DFT results

Compound & Symmetry & System & Method & Result & experiment \\
\hline
ordered Hg$_{0.5}$Cd$_{0.5}$C$_2$N$_2$S$_2$ & I$\bar{4}$ & +3% [100] uniaxial strain & r²SCAN & density 3.139 g/cm³; mean distance to the nearest neighbour 1.476 Å; shortest distance from N to its first shell of neighbours 1.166 Å; longest distance from N to its first shell of neighbours 1.167 Å & unstrained Hg0.5Cd0.5C2N2S2 (I-4): density = 3.25 g/cm³ (calculated from X-ray cell) \\
Zr$_6$C$_2$B & P$\bar{3}$1m & - & r²SCAN & density 5.987 g/cm³; mean distance to the nearest neighbour 2.312 Å; lattice constant a 5.827 Å; lattice constant c 5.492 Å; mean distance from the B site to its 6 nearest neighbours 2.368 Å & - \\
AuIrHf$_4$ & P4/mmm & - & PBEsol & density 15.99 g/cm³; mean distance to the nearest neighbour 2.874 Å; lattice constant a 3.229 Å; lattice constant c 10.99 Å; mean distance from the Hf site to its first shell of neighbours 3.057 Å & - \\
zinc monoselenide & P6$_3$/mmc & - & PBEsol & density 6.494 g/cm³; mean distance to the nearest neighbour 2.643 Å; lattice constant a 3.747 Å; lattice constant c 6.070 Å; shortest distance from Zn to another atom 2.643 Å & ZnSe (F-43m): density = 5.27 g/cm³ (300 K) \\
H$_2$Sn$_2$SOI$_2$ & Cm & - & r2SCAN+rVV10 & density 4.639 g/cm³; mean distance to the nearest neighbour 1.919 Å; lattice constant a 13.69 Å; lattice constant b 4.155 Å; lattice constant c 8.267 Å; β of the conventional cell 124.5 ° & - \\
V$_3$Ta$_3$CN$_2$ & P3m1 & - & r²SCAN & density 11.22 g/cm³; mean distance to the nearest neighbour 2.073 Å; lattice constant a 3.000 Å; lattice constant c 13.97 Å; mean distance from the V site to its 3 nearest neighbours 2.030 Å & - \\
Au$_2$SiS$_3$ & Cc & - & r²SCAN & density 6.467 g/cm³; mean distance to the nearest neighbour 2.195 Å; lattice constant a 6.484 Å; lattice constant b 12.98 Å; lattice constant c 6.334 Å; β of the conventional cell 93.12 ° & - \\
C$_4$VMo$_7$ & P3m1 & - & r²SCAN & density 8.687 g/cm³; mean distance to the nearest neighbour 2.084 Å; lattice constant a 6.071 Å; lattice constant c 4.615 Å; mean distance from V to its 3 nearest neighbours 2.034 Å; mean distance from Mo to its 3 nearest neighbours 2.110 Å & - \\
YPdP & F-43m & - & r²SCAN & density 6.194 g/cm³; mean distance to the nearest neighbour 2.701 Å; lattice constant a 6.237 Å; mean distance from the P site to its 4 nearest neighbours 2.701 Å & - \\
InRh$_2$Li & Fm$\bar{3}$m & - & r²SCAN & density 9.224 g/cm³; mean distance to the nearest neighbour 2.675 Å; lattice constant a 6.179 Å; mean distance from the In site to its 8 nearest neighbours 2.675 Å & - \\
Mg$_3$SnO$_4$ & P$\bar{4}$m2 & - & HSE06 & density 3.928 g/cm³; mean distance to the nearest neighbour 2.029 Å; lattice constant a 3.316 Å; lattice constant c 9.826 Å; mean distance from the Sn site to its 4 nearest neighbours 2.318 Å & - \\
Sn$_2$Si$_8$GeC & Cm & - & r²SCAN & density 3.665 g/cm³; mean distance to the nearest neighbour 2.258 Å; lattice constant a 20.15 Å; lattice constant b 3.873 Å; lattice constant c 6.738 Å; β of the conventional cell 109.5 ° & - \\
Mg2KInS4 & I-42m & - & r²SCAN & density 2.726 g/cm³; mean distance to the nearest neighbour 2.537 Å; lattice constant a 6.531 Å; lattice constant c 9.447 Å; mean distance from the K site to its 4 nearest neighbours 3.014 Å & - \\
BeNa2I3Br & Cm & - & PBEsol & density 3.620 g/cm³; mean distance to the nearest neighbour 2.476 Å; lattice constant a 8.574 Å; lattice constant b 10.89 Å; lattice constant c 6.396 Å; β of the conventional cell 127.6 ° & - \\
WRh2Al & P4/mmm & - & r²SCAN & density 12.46 g/cm³; mean distance to the nearest neighbour 2.607 Å; lattice constant a 2.822 Å; lattice constant c 6.977 Å; mean distance from the W site to its 12 nearest neighbours 2.768 Å & - \\
ordered CsK$_{0.5}$Rb$_{0.5}$PtC$_2$ & Cm & - & HSE06 & density 4.967 g/cm³; mean distance to the nearest neighbour 2.192 Å; lattice constant a 14.17 Å; lattice constant b 5.534 Å; lattice constant c 9.587 Å; β of the conventional cell 132.6 ° & - \\